crystal, symmetry, system, method, calculated smallest valence-to-conduction band gap at the same k-point [eV], experiment
perovskite NaSbO3(100) surface, -, 11.0 Å film, PBEsol, 0.949, "bulk NaSbO3 (ilmenite, R-3): band gap 3.6 eV"
AlInN2(11-20) surface, R3m, 8.2 Å film, HSE06@PBE, 1.963, "Al0.5In0.5N (alloy, wurtzite, P63mc): optical gap 2.56 eV (film, sputtered on sapphire, degenerate n-type 10^20-10^21 cm-3, Burstein-Moss shifted)"